First-principles data

Q: What does Meep, on r²SCAN+U with the gap of HSE06 give for MgV3O6 [P1]?
A: The polarization extinction ratio (PER) of the wire grid at 248 nm is 6.2 dB and the transmittance of the wire-grid polariser at a wavelength of 248 nm is 78 %.